bare amorphous InGaZnO4, Cl atom (bonded to Si, and to Zn of the surface) of intact adsorbed Si2Cl6, coverage 0.86 per nm²; HSE06 ΔSCF on r²SCAN+rVV10 geometries (remark: not checked against measurements; one small patch, and a learned potential made the glass; at best metastable, as a reacted form is lower); Cl 2p3/2 binding energy shift relative to Cl bonded to Si in gas-phase Si2Cl6 -0.56 eV
loss of CO from W(CO)4(PH3) to give W(CO)3(PH3) in the gas phase; PBE0-D3(BJ)//ωB97X-D3(BJ) (remark: not checked against measurements); BDE(0 K) 2.08 eV